Calculated properties

Q: What does r2SCAN meta-GGA give for Y2Rh2Si3 (Cmcm, no. 63)?
A: The elastic stiffness C44 is 82.3 GPa, the elastic stiffness C55 is 82.3 GPa and the elastic stiffness C66 is 75.4 GPa.

Task: estimate the r2SCAN meta-GGA result for Tm2ZnS4 (Pnma).
Answer: elastic stiffness C11 110 GPa, elastic stiffness C12 52.2 GPa, elastic stiffness C13 53.7 GPa, elastic stiffness C22 117 GPa, elastic stiffness C23 52.9 GPa and elastic stiffness C33 132 GPa

Q: What does r2SCAN+U give for Bi3FeMo2O12 (C2/c)?
A: The elastic stiffness C11 is 171 GPa, the elastic stiffness C12 is 47.5 GPa, the elastic stiffness C13 is 53.3 GPa, the elastic stiffness C22 is 115 GPa, the elastic stiffness C23 is 48.8 GPa and the elastic stiffness C33 is 162 GPa.

Task: estimate the r2SCAN+rVV10 result for MgSb2Te4 (C2/m, no. 12).
Answer: elastic stiffness C44 28.0 GPa, elastic stiffness C55 21.8 GPa, elastic stiffness C66 13.6 GPa, elastic stiffness C15 -7.3 GPa, elastic stiffness C25 1.9 GPa and elastic stiffness C35 -2.2 GPa

Task: estimate the r2SCAN+rVV10 result for Sb3AsTe6 (P21/m, no. 11).
Answer: elastic stiffness C46 6.0 GPa

Task: estimate the r2SCAN+rVV10 result for C3H4ON2S (P-1).
Answer: elastic stiffness C11 22.2 GPa, elastic stiffness C12 8.1 GPa, elastic stiffness C13 17.6 GPa, elastic stiffness C22 34.5 GPa, elastic stiffness C23 17.5 GPa and elastic stiffness C33 36.2 GPa

Q: What does r2SCAN+rVV10 give for AgHgBr3 (Cmc21, no. 36) (remark: elastically unstable)?
A: The elastic stiffness C11 is 29.6 GPa, the elastic stiffness C12 is 18.3 GPa, the elastic stiffness C13 is 20.9 GPa, the elastic stiffness C22 is 22.1 GPa, the elastic stiffness C23 is 11.1 GPa and the elastic stiffness C33 is 36.4 GPa.

Q: What does r2SCAN meta-GGA give for Zr2TiNi2Pd2As4 (Pm, no. 6)?
A: The elastic stiffness C11 is 200 GPa, the elastic stiffness C12 is 106 GPa, the elastic stiffness C13 is 91.2 GPa, the elastic stiffness C22 is 214 GPa, the elastic stiffness C23 is 104 GPa and the elastic stiffness C33 is 252 GPa.